Calculated properties

## ordered Sc₀.₅In₀.₅N in P2/m
DFT (PBE) results
remark: doubtful: it includes the strain energy of another functional's geometry
ΔE_f: -0.76 eV/atom

## CMo₂Nb₂P₃ in P3m1
vdW-DF results
ΔE_f: -0.53 eV/atom

## Ca4SbBiO in I4mm
DFT (PBE) results
ΔE_f: -1.57 eV/atom

## AlAsInN in R3m
MACE-MPA-0 (machine-learned potential) results
ΔE_f: -0.31 eV/atom

## CoCu in P6₃/mmc
DFT (PBEsol) results
ΔE_f: 0.15 eV/atom

## CoPtTe₂ in P-3m1
DFT (PBE) results
ΔE_f: -0.12 eV/atom

## Pb₂Se₃Si₂Te₃ in Cm
PET-OMat-S (machine-learned potential) results
remark: doubtful: it includes the strain energy of another functional's geometry
ΔE_f: -0.16 eV/atom

## PbSeSnTe in R3m
SevenNet-l3i5 (machine-learned potential) results
ΔE_f: -0.42 eV/atom